First-principles data

According to r2SCAN+SOC, Sr3AsBi (#221) has an atomic volume of 40.2 Å^3/atom.

According to r²SCAN, Cd2TeS (P-4m2) has an atomic volume of 30.1 Å^3/atom.